Task: estimate the PBEsol ΔSCF on HSE06 geometries result for an O atom (bonded to 2 Si at 1.62 Å with an angle of 121°; 6.2 Å into the amorphous SiO2 from the interface) in a stack of o-phase HfO2(100) on an amorphous SiO2 layer (remark: atoms' shifts narrowly missed their lab check; one small model of the interface; includes this model's interface dipole).
Answer: O 1s core-level shift relative to the mean binding energy inside orthorhombic HfO2 1.67 eV, initial-state part of the O 1s shift (relative to the mean line inside the orthorhombic HfO2) -0.04 eV and final-state (screening) part of the O 1s shift (relative to the mean line inside the orthorhombic HfO2) 1.71 eV

Q: What does r2SCAN give for crystalline germanium (Fd-3m) with 2.0×10²⁰ cm⁻³ of gallium impurities occupying 0.463% of the lattice sites (periodic neutral impurities, r2SCAN lattice of the undoped host) (remark: not checked against measurements)?
A: The computed lattice-strain component of ΔEg upon doping is 0.000 eV.

Q: What does r2SCAN+rVV10 give for a surface O atom (bonded to H and 2 Zn; 1.7 Å below the adsorbate-free surface's top heavy atom) beside reacted HCOOH (split into CHO2 (on Zn) and H (on O)) on fluorinated wurtzite ZnO(10-10), with 11.9 F per nm² (coverage 0.75 per nm²) (remark: the surface is metastable, as it has a lower form; other products may be lower)?
A: The bond distance R(O–H) is 0.97 Å, the minimum O–Zn bond length is 1.90 Å and the longest O–Zn bond is 2.01 Å.

Q: What does r2SCAN+rVV10 give for the short-circuited Mo(110)/Pca2_1-Hf0.5Zr0.5O2(001)/Mo(110) heterostructure (8 cation planes thick, ordered alloy, bcc Mo strained to fit the film, abrupt single-domain model, polarization counted from cubic fluorite, with 1/6 O added for each outermost cation at its top interface, polarized toward the top interface, at the interface that the polarization points toward) (remark: not checked against measurements)?
A: The surface density of contacts between the film's O and the electrode's Mo is 13.9 per nm², the closest O(film)···Mo(electrode) contact is 2.10 Å, the average O(film)–Mo(electrode) bond length is 2.18 Å, the surface density of contacts between the film's Zr and the electrode's Mo is 13.9 per nm², the closest Zr(film)···Mo(electrode) contact is 2.85 Å and the average Zr(film)–Mo(electrode) bond length is 3.25 Å.

Q: What does PBEsol give for perovskite SrTiO3 with 1 Al for Ti and 1 interstitial H in 8 formula units (lowest arrangement found, stress-free, space group P1, pseudocubic axes a ≤ b ≤ c) (remark: not checked against measurements; the cell is polar, so this may be a frozen ferroelectric's response; omits the quantum motion that keeps real SrTiO3 non-polar; includes local shifts around the defects)?
A: The ionic polarization P_ion (nominal charges) is 11.5 μC/cm².

Q: What does r2SCAN-D4//ωB97X-D3(BJ) give for the gas-phase dissociative electron attachment e⁻ + Sb(OH) → Sb + OH⁻ (remark: not checked against measurements)?
A: The 0 K thermochemical threshold energy is 1.43 eV.

Q: What does transition-state theory with Eckart tunneling on PBE0-D3(BJ)//ωB97X-D3(BJ) give for the gas-phase proton-transfer reaction SnCl4 + CH3OH → Sn(CH3O)Cl3 + HCl (remark: the same calculation in ωB97M-V missed its lab check on rates)?
A: The log₁₀ of the second-order rate constant (cm³ molecule⁻¹ s⁻¹) in the infinite-pressure limit at 100 °C is -20.1, the log₁₀ of the second-order rate constant (cm³ molecule⁻¹ s⁻¹) in the infinite-pressure limit at 200 °C is -18.7, the log₁₀ of the second-order rate constant (cm³ molecule⁻¹ s⁻¹) in the infinite-pressure limit at 300 °C is -17.8 and the log₁₀ of the second-order rate constant (cm³ molecule⁻¹ s⁻¹) in the infinite-pressure limit at 400 °C is -17.1.

Q: What does ωB97X-D3(BJ) give for gaseous LiH⁻ (doublet, anion of: lithium hydride) (remark: more diffuse functions might bind the anion more)?
A: The Li-H internuclear distance is 1.668 Å.

Task: estimate the DLPNO-CCSD(T)/CBS//B3LYP-D4 plus ωB97M-V/SMD solvation with no outer waters result for the aqueous half-reaction [TeO2(OH)4]²⁻ + 2 H⁺ + 2 e⁻ ⇌ [TeO2(OH)2]²⁻ + 2 H2O (remark: the same calculation in ωB97M-V/SMD missed its lab check; the method's mean absolute error on like measurements is 0.29 V).
Answer: standard reduction potential vs. SHE 0.90 V

Q: What does DD-PBE0 on HSE06 geometries give for chromium substituting for silicon in β-Si3N4 (charge +1, spin 1/2, about Cs symmetry, nucleus: Si with 4 N at 1.72 to 1.77 Å, 3.06 Å from the atom with the most spin) (remark: the isotropic part lacks core polarization)?
A: The isotropic hyperfine interaction with the ²⁹Si nucleus is -10.9 MHz and the anisotropic part b of the silicon-29 hyperfine interaction (where A∥ = a + 2b) is -1.37 MHz.

Q: What does ωB97X-D3(BJ) give for gaseous BHI⁻ (singlet, anion of: hydridoiodoboron)?
A: The mode 1 harmonic frequency (3 modes sorted low to high) is 330 cm^-1, the mode 2 harmonic frequency (3 modes sorted low to high) is 894 cm^-1 and the mode 3 harmonic frequency (3 modes sorted low to high) is 2288 cm^-1.

Q: What does ωB97M-V/SMD//B3LYP-D4 give for Ge-H bond cleavage in GeH(SiH3)F-H (SiGe cluster model) by aqueous HF (3 additional explicit water molecules, 1 M etchant, associative mechanism) (remark: this method missed its lab check)?
A: The ΔEel(separated reactants → reactant complex) is -26.1 kJ/mol, the relative electronic energy of TS1 (Ge–F formation and 2 H transfers, separated reactants taken as zero) is -11.0 kJ/mol, the electronic energy ΔE of the addition intermediate referenced to the free reactants is -11.3 kJ/mol, the electronic energy of the second transition state relative to the separated reactants (Ge-H breaks and 2 H transfers) is 85.3 kJ/mol and the electronic energy of the exit-channel complex relative to the separated-reactant asymptote is -34.6 kJ/mol.

Q: What does B2GP-PLYP-D3(BJ)//ωB97X-D3(BJ) give for the gas-phase ion-pair formation e⁻ + HfCl4(NHMe2) → HfCl4⁻ + HNMe2⁺ + e⁻ (remark: not checked against measurements)?
A: The 0 K thermochemical threshold energy is 8.32 eV.

Task: estimate the PBE0-D3(BJ) result for gaseous Ru(CO)4(PEt3).
Answer: interatomic distance between the central ruthenium atom and the carbon atom of the ligand 1.920 Å, interatomic distance between the central ruthenium atom and the phosphorus atom of the ligand 2.367 Å, IAO charge on the central Ru 0.43 e and Bader partial charge on the Ru centre 0.59 e

Task: estimate the RPBE//r2SCAN+rVV10 result for the reaction NH2(g) + H* → NH3(g) (abstraction by a radical) at a surface Al atom on H-covered AlN(0001) surface (H-covered to 0.75 monolayer, 1.00 nm² periodic surface cell) (remark: not checked against measurements).
Answer: ΔE_ads before reaction (negative if bound) -1.94 eV, net reaction energy including product desorption, from separated reactants to separated products -1.26 eV, reaction energy ΔE, separated reactants → adsorbed products (before desorption) -3.17 eV and desorption energy of the gaseous product 1.91 eV

Q: What does PBE0-D3(BJ)//ωB97X-D3(BJ) give for the gas-phase dissociative ionization e⁻ + BCl3(NHMe2) → BCl2(NHMe2)⁺ + Cl + 2 e⁻ (remark: not checked against measurements)?
A: The 0 K thermochemical threshold energy is 10.17 eV.